Calculations on the reaction O-H* + Ru(PhEt)(Et-chd) → O-Ru(PhEt)(Et-chd·H)* (Ru(PhEt)(Et-chd) = (1-ethyl-1,4-cyclohexadiene)(ethylbenzene)ruthenium) at a full inhibitor layer of acetic acid (bound by AcOH + OH* → C2H3O2* + H2O; 3.4 per nm²), less one molecule per cell, on OH-terminated amorphous SiO2 (4.1 OH nm⁻²) (supercell area of 1.45 nm²) with optB88-vdW//r²SCAN+rVV10 (remark: not checked against measurements; a spectator ligand has slipped on or left its metal; an unconfirmed saddle; crowded by its periodic images; one patch of a glass that a learned potential made; the slab has a lower form) yield an energy barrier with respect to the adsorbed state of 1.56 eV. With HSE06-D3(BJ)//r²SCAN+rVV10, we obtain for the reaction SiCl4 → SiCl3* + Cl* (dissociative adsorption) on bare Si(100), with buckled dimers (p(2×2)) (1.18 nm² cell) (remark: r2SCAN+rVV10 missed its lab check on barriers) a ΔE‡ relative to the adsorbed reactants of 0.23 eV, a transition-state energy relative to the separated reactants of -0.40 eV, a ΔE‡_rev of 2.07 eV and an overall barrier height, max(Ej − Ei) over all states i and later states j of 0.23 eV. With HSE06-D3(BJ)//r²SCAN+rVV10 with a ωB97M-V cluster correction, we obtain for the reaction H2(g) + Br* → H* + HBr(g) (exchange with a surface group; the two bonds swap partners) at a surface Ge atom on bromine-passivated germanium (111) surface (surface supercell of 1.25 nm²) (remark: not checked against measurements; a higher saddle may lie on the way) an activation energy with respect to the adsorbed reactant of 1.81 eV, a transition-state energy relative to the separated reactants of 2.36 eV, a reverse activation energy from the adsorbed products of 1.94 eV and an energetic span of the reaction path, desorption included (largest rise from any state to a later one) of 2.36 eV. With r²SCAN+rVV10, we obtain for the reaction O-H* + HfCp2Cl2 → O-Hf(C5H5)Cl2* + CpH (HfCp2Cl2 = dichlorobis(cyclopentadienyl)hafnium) on OH-terminated amorphous HfO2 (6.7 OH nm⁻²) (supercell area of 1.19 nm²) (remark: this method missed its lab check on barriers; one patch of a glass that a learned potential made) an energy barrier with respect to the adsorbed state of 0.63 eV and a transition-state energy relative to the separated reactants of -0.71 eV. With RPBE//r²SCAN+rVV10, we obtain for the etch step (*N)SiF3 + HF(g) + HF(g) → *NH + HF(g) + SiF4(g) (HF breaking the last Si-N back bond, with a second HF as the proton's relay; once the site has reacted with 2 HF) on amorphous Si3N4 surface with 4.3 F/nm² and 4.3 NH/nm² (scission of the 1.68 Å bond at the Si with starting bonds Si-F 1.57, 1.57, 1.58 Å and Si-N 1.68 Å, in-plane cell area 1.16 nm²) (remark: r2SCAN+rVV10 missed its lab check on barriers; a higher saddle may lie on the way; a lower adsorbed state, with the proton already passed, may exist; its edge-sharing tetrahedra may be unusually reactive; one patch of a glass that a learned potential made; one site of one small amorphous model; the reference surface relaxed to a lower form; the surface is metastable, as it has a lower form) a reaction barrier measured from the adsorbed initial state of 1.21 eV. With RPBE//r²SCAN+rVV10, we obtain for the reaction C2H3O2* → C2H3O* + O* at a full inhibitor layer of acetic acid (bound by AcOH → C2H3O2* + ½ H2; 7.6 per nm²) on Ru(0001) (clean surface) (supercell area of 1.57 nm²) (remark: r2SCAN+rVV10 missed its lab check on layers' densities and losses; other bonds change too) an activation energy of 3.20 eV. With HSE06-D3(BJ)//r²SCAN+rVV10, we obtain for the reaction I* + H* → HI(g) (recombinative desorption) at neighbouring atoms of two dimers in one row (Ge-I and Ge-H) on otherwise H-saturated Si(001)(2×1) (surface supercell of 2.36 nm²) (remark: r2SCAN+rVV10 missed its lab check on barriers; no saddle was found) an activation barrier of 2.85 eV. With rev-vdW-DF2//r²SCAN+rVV10, we obtain for the reaction SiCl2(g) + H* → SiHCl2* (insertion in a surface bond) at a surface Si atom on H-covered 4H-SiC(0001) (0.98 nm² cell) (remark: not checked against measurements) an activation energy with respect to the adsorbed reactant of 0.80 eV, a transition-state energy relative to the separated reactants of 0.49 eV, a backward reaction barrier of 1.56 eV and an energetic span δE, max(Ej − Ei) with state j after state i of 0.80 eV.